DFT results

| crystal | space group | system | theory | result |
|---|---|---|---|---|
| H2HgNCl | Pmma | -1% uniaxial strain along [010] | HSE06+D3 | longest distance from Hg to its first shell of neighbours 2.086 Å |
| MgHg2S3 | Cc | +3.6% uniaxial strain along [010] | HSE | longest distance from Hg to its first shell of neighbours 2.575 Å; mean transverse strain -1.276 % |
| Be1 Hg1 S3 Zn1 | Imm2 | biaxially strained by -1.5% in the (100) plane | r²SCAN | longest distance from Hg to its first shell of neighbours 2.525 Å; strain normal to the (100) plane 1.276 % |
| ordered Cd0.4Hg0.6S0.6Se0.4 | Imm2 | biaxially strained by +1.2% in the (001) plane | r²SCAN | longest distance from Hg to its first shell of neighbours 2.667 Å; strain normal to the (001) plane -1.863 % |